Simulation summary

Compound	Symmetry	Case	Method	Remark	Result
Ca$_{2}$RhAl$_{3}$	P6$_{3}$/mmc	(10$\bar{1}$0) surface, 4.8 Å film	HSE12s	doubtful	DOS within ~0.2 eV of E$_{F}$ 0.783 states/eV per atom
TiTa$_{2}$W$_{8}$	C2/m	-	EAM (force field)	-	bulk modulus 254 GPa
Sc4RhInGa2	R-3m	(10-10) surface, 4.1 Å film	DFT-PBEsol	-	calculated band gap 0.00 eV
Zr$_{3}$TaS$_{8}$	R$\bar{3}$m	Bi$_{Ta}$, 1 in 4	DFT (LDA)	-	DOS within ~0.4 eV of E$_{F}$ 0.265 states/eV per atom
baddeleyite-type ScOF	-	(010) surface, 7.7 Å film	DFT-PBEsol	-	E$_{surf}$ 2.07 J m⁻²
RhPt2Ni5	I4/mmm	-	HISS	-	magnetization M 0.80 Bohr magnetons per atom
Cd$_{4}$ZnS$_{4}$Te	Imm2	(100) surface, 8.3 Å film	TM	doubtful: it includes the strain energy of another functional's geometry	E$_{surf}$ 0.39 J m⁻²
Ag$_{2}$Cu$_{3}$	-	(101) slab, about 8 Å thick, with Ir for the outermost Ag	vdW-DF-cx	-	DOS within ~0.2 eV of E$_{F}$ 0.579 states/eV per atom
Sc$_{2}$In$_{2}$S	R$\bar{3}$m	(11$\bar{2}$0) surface, 8.7 Å film	DFT-PBEsol	-	DOS within ~0.2 eV of E$_{F}$ 0.729 states/eV per atom
CsCl-type RhIn	Pm-3m	-	TPSS	-	DOS within ~0.4 eV of E$_{F}$ 0.503 states/eV per atom
CdHg$_{4}$ZnS$_{6}$	Cm	(010) surface, 12.2 Å film	r²SCAN+SOC	doubtful: it includes the strain energy of another functional's geometry	E$_{surf}$ 0.25 J m⁻²
Au7In6Sb2	P-3m1	(10-10) surface, 7.9 Å film	SOGGA	doubtful: it includes the strain energy of another functional's geometry	E$_{surf}$ 0.64 J m⁻²